According to r2SCAN, Ge$_{2}$Ni$_{2}$Tm [I4/mmm] has a width of hyperbolic range of 0.00 eV.

At the r2SCAN level, Cu3Al [P63/mmc] shows a width of hyperbolic range of 0.00 eV.

At the r2SCAN level, BS$_{5}$Y$_{6}$ [C2/m] shows a width of hyperbolic range of 0.00 eV.

According to r2SCAN, Pt$_{2}$Sb$_{2}$Sr [P4/nmm] has a width of hyperbolic range of 0.00 eV.

At the r2SCAN level, Ir$_{5}$MgSc$_{4}$ [P4/mmm] shows a width of hyperbolic range of 0.00 eV.

At the r2SCAN level, ErInPd [P$\bar{6}$2m] shows a width of hyperbolic range of 0.00 eV.

At the r2SCAN level, BaEu$_{2}$O$_{5}$Pt [P$\bar{4}$b2] shows a width of hyperbolic range of 0.00 eV.

At the r2SCAN level, ordered Ba$_{0.5}$Ca$_{0.5}$RhN [P$\bar{4}$m2] shows a width of hyperbolic range of 0.60 eV.

According to r2SCAN, Mg5Pd2 [P63/mmc] has a width of hyperbolic range of 0.00 eV.

According to r2SCAN, Ca3MgIn2 [Cmmm] has a width of hyperbolic range of 0.00 eV.

At the r2SCAN level, AgAuSr$_{2}$ [Amm2] shows a width of hyperbolic range of 0.00 eV.

According to r²SCAN+rVV10, CaNi [R$\bar{3}$m] has a width of hyperbolic range of 0.00 eV.

At the r2SCAN level, CaRh$_{3}$Si$_{2}$ [Imma] shows a width of hyperbolic range of 0.00 eV.

At the r2SCAN level, PdPtAuIn [Pmmm] shows a width of hyperbolic range of 0.00 eV.

According to r2SCAN, Pt2Si3 [P63/mmc] has a width of hyperbolic range of 0.00 eV.

At the r2SCAN level, Al$_{3}$MgNi$_{4}$ [R$\bar{3}$m] shows a width of hyperbolic range of 0.00 eV.